Calculated properties

compound  space group  case  theory  remark  result  observed
ZrTiTaN3  P-3m1  P-3m1 order with 33% unlike pairs  DFT-r2SCAN  -  near-Fermi-level density of states (DOS, window half-width ≈ 0.4 eV) 0.385 states/eV per atom  -
Si$_8$C$_7$Ge  P3m1  under 1 GPa  rev-vdW-DF2  -  near-Fermi-level density of states (DOS, window half-width ≈ 0.4 eV) 0.108 states/eV per atom  -
Ga$_3$N$_2$Sb  P6$_3$mc  -  DFT-PBE  -  near-Fermi-level density of states (DOS, window half-width ≈ 0.4 eV) 0.196 states/eV per atom  -
CrN  I4/mmm  +1% biaxial strain in the (001) plane  DFT-PBEsol  doubtful  near-Fermi-level density of states (DOS, window half-width ≈ 0.4 eV) 0.618 states/eV per atom  -
WMo$_7$N$_8$  Cm  under 9 GPa  DFT-PBE  -  near-Fermi-level density of states (DOS, window half-width ≈ 0.4 eV) 0.398 states/eV per atom  -
CdFeO2  Pmmm  -  LDA+U  -  near-Fermi-level density of states (DOS, window half-width ≈ 0.4 eV) 0.054 states/eV per atom; max. atomic spin moment m$_s$ 3.598 μ_B  -
Co$_3$NiSi$_8$  R$\bar{3}$m  ε_[1$\bar{1}$00] = -1%, uniaxial  DFT-PBE  -  near-Fermi-level density of states (DOS, window half-width ≈ 0.4 eV) 0.276 states/eV per atom; strain energy 0.805 meV per atom; axial stress under uniaxial loading (tensile positive) -1.948 GPa  -
YMo$_6$S$_8$  R$\bar{3}$  -  vdW-DF2  doubtful  near-Fermi-level density of states (DOS, window half-width ≈ 0.4 eV) 0.299 states/eV per atom  -
Bi$_2$Te  P$\bar{3}$m1  +1.5% biaxial (0001) strain at constant perpendicular cell length  DFT (LDA)  doubtful  near-Fermi-level density of states (DOS, window half-width ≈ 0.4 eV) 0.534 states/eV per atom  -
Li$_2$Ni$_3$SbO$_8$  R$\bar{3}$m  under biaxial strain of +3% in the (0001) plane  DFT-PBEsol  -  near-Fermi-level density of states (DOS, window half-width ≈ 0.4 eV) 0.410 states/eV per atom; spin polarization P close to the Fermi level 87.37 %; max. atomic spin moment m$_s$ 0.737 μ_B; strain energy 11.64 meV per atom; direction-averaged in-plane stress σ$_{ip}$ (positive for tension) 6.324 GPa  -
BiAsSe$_4$  I4$_1$/a  -  DFT-PBEsol  -  near-Fermi-level density of states (DOS, window half-width ≈ 0.4 eV) 0.493 states/eV per atom  -
MoRe$_3$S$_4$Te$_4$  R3m  under biaxial strain of -3% in the (0001) plane  LDA+SOC  -  near-Fermi-level density of states (DOS, window half-width ≈ 0.4 eV) 0.229 states/eV per atom  -
HfSi5C4Ge2  Pmm2  +1.6% biaxial strain in the (100) plane, other dimensions held  GFN1-xTB (tight binding)  -  near-Fermi-level density of states (DOS, window half-width ≈ 0.4 eV) 0.133 states/eV per atom  -
In3As2Sb  P2/m  -  rev-vdW-DF2  -  near-Fermi-level density of states (DOS, window half-width ≈ 0.4 eV) 0.520 states/eV per atom  -
CaFe$_2$O$_4$  Cmcm  ε_[001] = +1%, uniaxial  DFT-PBEsol  -  near-Fermi-level density of states (DOS, window half-width ≈ 0.4 eV) 0.673 states/eV per atom; spin polarization P close to the Fermi level -31.43 %; max. atomic spin moment m$_s$ 3.178 μ_B; strain energy 0.383 meV per atom; axial stress under uniaxial loading (tensile positive) 1.932 GPa  unstrained CaFe2O4 (Pnma): ordered moment = 4 μB (for Fe, 4.2 K)
HfSi  Cmmm  started as Cmmm  DFT-PBE  -  near-Fermi-level density of states (DOS, window half-width ≈ 0.4 eV) 0.515 states/eV per atom  -